Simulation summary

* Au12AgZn3 [P4/mmm, no. 123], neutral Au_i center, 32-atom cell, from the pure elements: r2SCAN meta-GGA defect formation energy 2.33 eV
* Pt2S3 (platinum sesquisulfide) [R-3m, no. 166], neutral V_Pt center (3-fold site), 40-atom cell, Pt-rich: rMS-RPBEl (remark: doubtful: it includes the strain energy of another functional's geometry) defect formation energy 2.27 eV
* Ge5Te6 [C2/m], neutral Te vacancy (site 2 of 3), 33-atom cell, Ge-rich: r2SCAN+rVV10 (remark: doubtful: it includes the strain energy of another functional's geometry) defect formation energy 0.58 eV
* CdSn7O8 [Pmm2, no. 25], neutral V_O center (site 2 of 5), 32-atom cell, from the pure elements: r2SCAN meta-GGA (remark: doubtful: it includes the strain energy of another functional's geometry) defect formation energy 3.00 eV